Simulation summary

Crystal & Symmetry & Theory & Remark & Result \\
\hline
CaFeIn3O4 & R-3m & r2SCAN & - & saturation magnetic polarisation Js 0.22 T; lowest energy among non-FM spin configurations, referenced to FM 4 meV per magnetic atom \\
Ga2HfS6Zn & #12 & r²SCAN+rVV10 & - & formation enthalpy -1.14 eV per atom \\
Mn2O5W & #15 & r²SCAN+U & the magnetic order is undecided & magnetization M 0.00 μ_B/atom \\
Al2HfTe5 & Pnma & r²SCAN+rVV10 & - & density ρ 5.57 g cm⁻³; energy above the lowest-energy combination of other phases 31 meV atom⁻¹; cohesive energy (E_coh) 4.00 eV per atom; DOS(EF) 0.18 per eV per atom \\